First-principles data

| Formula | Case | Method | Remark | ¹⁷O quadrupole coupling constant (C_Q) [MHz] |
|---|---|---|---|---|
| amorphous InGaZnO4 of low density (5.53 g/cm³) | O atom (bonded to 3 In and 1 Zn; to 2 In and 1 Zn without the defect; 3.01 Å from the defect) at an O vacancy holding two H (charge 0; as two H on metals; the missing O was bonded to 1 In, 1 Ga and 1 Zn; nearest metals Zn at 2.6 Å, In at 2.6 Å, Ga at 2.7 Å, Zn at 2.9 Å and Zn at 3.2 Å) | HSE06 on r²SCAN geometries | such values missed their lab check; a learned potential made the glass | -3.53 |